ZrCl₄ on the hydroxylated (-111) facet of monoclinic-phase HfO₂ bearing both terminal (2.3 nm⁻²) and bridging (2.3 nm⁻²) OH, undissociated, 0.76 molecules/nm² by r2SCAN+rVV10 (remark: at best metastable, as a reacted form is lower in r2SCAN+rVV10; a bond of the surface opens) → shortest bond from adsorbate Cl to surface Hf 2.60 Å, shortest bond from adsorbate Zr to surface O 1.98 Å, largest change in Zr-Cl bond length on adsorption 0.356 Å